Formula  Space group  Method  Net moment [μB/atom]
SrCu3O4  P4/mmm  PBEsol+SOC  0.1
IrFe4  I4/m  HSE06  2.6